When a C atom (in a molecule with no bond to the surface; bonded to 3 H and C; 3.2 Å above the adsorbate-free surface's top heavy atom; one of 2 alike) of intact adsorbed GaEt3 on amorphous SiO2 bearing 4.1 OH groups per square nanometer (coverage 0.69 per nm²) is calculated with HSE06 ΔSCF on r²SCAN+rVV10 geometries (remark: its lab check passed, but had no case like this; one small patch, and a learned potential made the glass; the surface is metastable, as it has a lower form), the binding energy E_b of the carbon 1s level with respect to the vacuum level of the surface without adsorbates (calibrated to one measured line) is 289.29 eV.